* TiSi2 [Fddd], dissolved La, rich limits set by the pure elements or spontaneous vacancies, ignoring other compounds: PBEsol on r²SCAN geometries (remark: the same calculation in r2SCAN missed its lab check; may not be converged with the cell's size; this route is in doubt) equilibrium activation energy Q for diffusion via Si vacancies in the Ti-rich limit, measured from its lowest-energy site 2.16 eV, equilibrium activation energy for diffusion by the Si vacancy mechanism, relative to its most stable site (Si-rich limit) 3.82 eV
* InGaZnO₄ in the amorphous phase, Zn atom (neighbours O at 1.94, 1.95 and 2.01 Å; nearest metal Ga at 2.90 Å; 1.91 Å from the defect) at an O vacancy (charge +1; the missing O was bonded to 2 Ga and 2 Zn; nearest metals Ga at 1.6 Å, Zn at 1.9 Å, Zn at 2.4 Å, Ga at 2.4 Å and Zn at 3.5 Å): HSE06 on r²SCAN geometries (remark: a learned potential made the glass; this form is never the stable one in HSE06) s-orbital spin population in the atom's PAW sphere 0.047 electrons, p-electron spin moment of the atom within its PAW sphere 0.048 electrons, d-orbital spin population in the atom's PAW sphere 0.008 electrons